Mn<sub>12</sub>P<sub>5</sub> (I4/m, no. 87) / r²SCAN / resistivity times mean free path along worst axis: 29.0 ×10⁻¹⁶ Ω m² / spin polarisation of current: -34 %
BaSb<sub>3</sub>Zn<sub>3</sub> (P6<sub>3</sub>/m, no. 176) / r²SCAN+rVV10 / resistivity times mean free path along worst axis: 50.8 ×10⁻¹⁶ Ω m²
Ir<sub>6</sub>Ru<sub>2</sub>V (C2/m, no. 12) / r²SCAN / resistivity times mean free path along worst axis: 8.65 ×10⁻¹⁶ Ω m²
Al<sub>2</sub>PdPt (P2<sub>1</sub>, no. 4) / r²SCAN / resistivity times mean free path along worst axis: 29.7 ×10⁻¹⁶ Ω m²